Crystal & Symmetry & Case & Method & Remark & Lowest thermodynamically stable charge state [e] \\
\hline
2H-molybdenum(IV) selenide & - & La$_\text{Mo}$ & r2SCAN+rVV10 with HSE06 band edges & a charge may not be stable; this method missed its lab check & -3 \\
tetragonal barium metatitanate & - & Mg$_\text{Ba}$ & r2SCAN with HSE06 band edges & the perfect host is probably unstable at 0 K; a further charge may be stable & 0.00 \\
monoclinic HfO2 & P21/c & Zr on Hf's site & r2SCAN with HSE06 band edges & a charge may not be stable; a further charge may be stable & -2 \\
magnesium aluminium oxide spinel & Fd$\bar{3}$m & Mo$_\text{Mg}$ & HSE & a charge may not be stable & -2 \\
monoclinic ordered Hf$_{0.5}$Zr$_{0.5}$O$_2$ & P2$_1$ & N$_\text{O}$, ordered alloy, lattice site 2a, coordination shell Zr ×2, Hf ×1, O ×1 at avg. 2.21 Å & HSE & a further charge may be stable; not checked against measurements & -1 \\
trigonal tellurium & - & Cr$_\text{i}$ & r2SCAN+rVV10 with HSE06 band edges & a lower state may be missing; a further charge may be stable; this method missed its lab check & 0.00 \\
quartz (silicon(IV) oxide) & P3$_2$21 & Cr$_\text{i}$ & r2SCAN with HSE06 band edges & a lower state may be missing; a further charge may be stable & -2 \\
GeSi3 & P-4m2 & Mg on Ge's site, an ordered alloy & r2SCAN with HSE06 band edges & a charge may not be stable; this method missed its lab check & -2 \\
cubic SrTiO3 & Pm-3m & C on Ti's site & r2SCAN with HSE06 band edges & - & 0.00 \\
yttrium aluminum garnet (Y$_3$Al$_5$O$_{12}$) & - & W$_\text{Al}$, Wyckoff 16a site, 6-fold coordinated by O, mean neighbour distance 1.92 Å & DD-RSH-CAM & a charge may not be stable; the carriers may be the host's own & -3 \\
B-Ta2O5 & C2/c & interstitial Ag & HSE & a lower state may be missing; this method missed its lab check & 0.00 \\
2H-tungsten(IV) sulfide & P6$_3$/mmc & Er$_\text{W}$ & r2SCAN+rVV10 with HSE06 band edges & a charge may not be stable; this method missed its lab check & -3 \\
cubic ordered ZnSe$_{0.25}$S$_{0.75}$ & P$\bar{4}$3m & As$_\text{Se}$, chemically ordered alloy & DD-RSH-CAM & this method missed its lab check & -1 \\
orthorhombic silicon carbodiimide nitride & Aea2 & F$_\text{i}$ & HSE & a lower state may be missing; this method missed its lab check & -1 \\
cubic calcium difluoride & Fm$\bar{3}$m & Li$_\text{Ca}$ & r2SCAN with HSE06 band edges & this method missed its lab check & -1 \\
monoclinic ordered Sc$_{0.125}$Al$_{0.875}$N & Cm & Mg$_\text{Al}$, chemically ordered alloy, 2a site, 4 N neighbors, mean bond length 1.91 Å & DD-RSH-CAM & a lower state may be missing; a further charge may be stable; this method missed its lab check & -1 \\